First-principles data

Ga2In2Se3Te (P3m1, No. 156) was studied in optB86b-vdW, where its computed energy gap between occupied and unoccupied states equals 0.000 eV.

Within GGA-PBEsol, a sheet of PdTa2Se5 is found to have a computed energy gap between occupied and unoccupied states of 0.000 eV.